First-principles data

| Formula | Functional | Remark | Result |
|---|---|---|---|
| a single Ru adatom at a B step (with a triangular microfacet), with Mn in every third site of its edge, of Ru(0001) | RPBE | the same calculation in r2SCAN+rVV10 missed its lab check on barriers; the saddle is unconfirmed; functionals disagree on its spin; the added element's arrangement is assumed | step-descent barrier by hopping, from the upper step edge 0.701 eV; ESB for a descending hop (descent transition state relative to terrace transition state) 0.182 eV |
| isolated Ir adatom at an Si-alloyed B-type step edge on Ir(111) (Si in alternate edge sites) | r2SCAN+rVV10 | this method missed its lab check on barriers; the adatom is metastable, as it's lower once it enters or rearranges the surface; the program warned about an electronic state; the added element's arrangement is assumed | step-descent barrier by hopping, from the upper step edge 0.620 eV; step-down diffusion barrier via atomic exchange, relative to the upper-edge site 0.347 eV |
| stepped W(110) surface with a single Ag adatom at a close-packed step | r2SCAN+rVV10 | this method missed its lab check on barriers; a lower route may have been missed; the slab's magnetism may be an artefact | step-descent barrier by hopping, from the upper step edge 0.387 eV |
| single Rh adatom at an In-substituted A-type step of Rh(111), with every second edge atom replaced by In | r2SCAN+rVV10 | this method missed its lab check on barriers; the program warned about an electronic state; the slab's magnetism may be an artefact; the added element's arrangement is assumed | step-descent barrier by hopping, from the upper step edge 0.886 eV; step-down diffusion barrier via atomic exchange, relative to the upper-edge site 0.148 eV |